CCSD(T)//ωB97X-D3(BJ) predicts that dissociative electron attachment to gas-phase CdI yielding I⁻ and Cd (remark: not checked against measurements) has a 0 K thermochemical threshold energy of -2.08 eV.
ωB97M-V//ωB97X-D3(BJ) gives gaseous TeMe(NHMe) (name: methyl(methylamido)tellurium) (remark: not checked against measurements; spin-contaminated; the ion is at best metastable) an anion vertical detachment energy of 1.25 eV.
CCSD(T)//ωB97X-D3(BJ) predicts that gaseous InFI2 (name: fluorodiiodoindium) (remark: not checked against measurements) has a VIE of 10.01 eV, an adiabatic ionization energy of 9.82 eV and an AEA of 2.38 eV.
DFT (r2SCAN) gives a Zn atom (bonded to 3 O and 1 H; to 4 O without the defect; 1.73 Å from the defect) at interstitial H (charge -1; as H on metal; nearest metals Zn at 1.7 Å, Zn at 1.7 Å, Zn at 2.6 Å, Zn at 2.8 Å and Zn at 3.3 Å) in amorphous-phase InGaZnO4 (remark: such values missed their lab check; a learned potential made the glass; usually not the lowest form at this charge; includes a lasting rearrangement of the glass) a ⁶⁷Zn NQCC (C_Q) of 23.5 MHz and a quadrupolar asymmetry parameter η_Q of 0.69.
PBE0-D3(BJ)//ωB97X-D3(BJ) gives the gas-phase ion-pair formation e⁻ + B(CH2SiMe3)Cl2 → BCl2⁻ + CH2SiMe3⁺ (rearranged) + e⁻ (remark: not checked against measurements) a 0 K thermochemical threshold energy of 9.76 eV.
HSE06 on r2SCAN geometries predicts that the 60° perfect dislocation in cubic silicon [Fd-3m, #227] (Burgers vector 1/2⟨110⟩, line along ⟨110⟩, glide plane (111), core structure: glide set, with a 5/7 ring and its core atoms paired along the line, dipole array with cores 18 Å apart) (remark: this method missed its lab check) has an E_HOMO − E_VBM(bulk), with bulk E_g = 1.15 eV of 0.23 eV and a lowest empty electronic level referenced to the bulk E_v (E_g,bulk = 1.15 eV) of 0.73 eV.
PBE0-D3(BJ)//ωB97X-D3(BJ) gives dissociative electron attachment to gas-phase MoOClI yielding O⁻ and MoClI (remark: not checked against measurements) a 0 K thermochemical threshold energy of 5.03 eV.
LDA + Kubo-Greenwood on PBEsol geometries gives atomic site-swapping disorder in orthorhombic dinickel silicide [Pnma, #62] (degree of long-range order η = 0.91, 1 for perfect order, 0 for a random alloy, no lattice vibrations, isotropic average) (remark: not checked against measurements) a residual electrical resistivity of 60.9 micro-ohm cm.
hybrid DFT (HSE06) gives interstitial O in beta-Ga2O3 [C2/m] (charge -1, spin 1/2, about Ci symmetry, nucleus: O with 3 Ga at 1.81 to 1.95 Å, 4.59 Å from the atom with the most spin, mean of 2 alike) (remark: this charge is never the stable one) an a_iso(¹⁷O) of -7.21 MHz, a uniaxial hyperfine constant b of the oxygen-17 nucleus (A∥ = a + 2b) of -1.69 MHz, a ¹⁷O quadrupole coupling constant of 6.49 MHz, an electric field gradient asymmetry parameter of 0.15, a ∫(ρ↑ − ρ↓) dV over the atom's Voronoi cell of 0.009 electrons and a spin-up minus spin-down s occupation in the atom's PAW sphere of 0.001 electrons.
rev-vdW-DF2//r2SCAN+rVV10 predicts that the reaction O-[C3H9Si]* + Zr(NMe2)4 → O-Zr(NMe2)3* + [C3H9Si]NMe2 (Zr(NMe2)4 = tetrakis(dimethylamido)zirconium) at a full inhibitor layer of (dimethylamino)trimethylsilane (bound by SiMe3(NMe2) + H* → SiC3H9* + C2H7N; 2.8 per nm²) on amorphous SiO2 with 4.1 OH per nm² (1.45 nm² cell) (remark: not checked against measurements; one patch of a glass that a learned potential made; the slab has a lower form) has an apparent activation energy relative to the separated reactants of 1.68 eV, an activation barrier relative to the adsorbed state of 2.28 eV, a ΔE_r for forming the adsorbed products from the non-interacting reactants of 0.40 eV and a ΔE_rxn (separated reactants → separated products) of -0.52 eV.
DFT (r2SCAN) gives an added Li atom in a-CaMgSi2O6 (q = +1, average of the lowest-energy sites of the cells) (remark: a learned potential made the glass) an electrons lost by Li according to Bader charge analysis of 0.91 e and a M_tot of 0 μ_B.
PBE0-D3(BJ)//ωB97X-D3(BJ) predicts that the gas-phase dissociative ionization e⁻ + Si(vinyl)Cl2 → Si(vinyl)Cl + Cl⁺ + 2 e⁻ (remark: not checked against measurements) has a 0 K thermochemical threshold energy of 16.37 eV.